DFT results

* Y2Ti2Cu2O (I4/mmm), partner: Mg(0001): r2SCAN+rVV10 work of adhesion to Mg(0001) (r2SCAN+rVV10) 1.30 J/m², W$_{ad}$/W$_{coh}$ with Mg(0001) (r²SCAN+rVV10) 0.91, interface energy with Mg(0001) (r2SCAN+rVV10) 0.65 J/m²
* Mg2Zr2N (P-3m1): r2SCAN+rVV10 work of adhesion to Mg(0001) (r2SCAN+rVV10) 1.66 J/m²
* Ba3ThN2Br (R3m), partner: Mg(0001): r2SCAN+rVV10 work of adhesion to Mg(0001) (r2SCAN+rVV10) 1.55 J/m²
* intermetallic HoPtAl (Pnma), partner: Mg(0001): r2SCAN+rVV10 work of adhesion to Mg(0001) (r2SCAN+rVV10) 1.82 J/m², W$_{ad}$/W$_{coh}$ with Mg(0001) (r²SCAN+rVV10) 1.29, interface energy with Mg(0001) (r2SCAN+rVV10) 0.52 J/m²
* scandium indium oxide Sc$_6$In$_2$O (P$\bar{3}$m1), partner: Mg(0001): r2SCAN+rVV10 work of adhesion to Mg(0001) (r2SCAN+rVV10) 1.89 J/m², W$_{ad}$/W$_{coh}$ with Mg(0001) (r²SCAN+rVV10) 1.34
* yttrium nickel silicide YNi$_2$Si$_2$ (Pbcm): r2SCAN+rVV10 work of adhesion to Mg(0001) (r2SCAN+rVV10) 1.42 J/m², interface energy with Mg(0001) (r2SCAN+rVV10) 0.84 J/m², W$_{ad}$/W$_{coh}$ with Mg(0001) (r²SCAN+rVV10) 1.01
* NdMg2Pt (Cmcm), partner: Mg(0001): r2SCAN+rVV10 work of adhesion to Mg(0001) (r2SCAN+rVV10) 1.75 J/m², W$_{ad}$/W$_{coh}$ with Mg(0001) (r²SCAN+rVV10) 1.23, interface energy with Mg(0001) (r2SCAN+rVV10) 0.17 J/m²
* D022 niobium trialuminide (I4/mmm), partner: Mg(0001), face: (1 1 0): r2SCAN+rVV10 work of adhesion to Mg(0001) (r2SCAN+rVV10) 2.27 J/m², W$_{ad}$/W$_{coh}$ with Mg(0001) (r²SCAN+rVV10) 1.60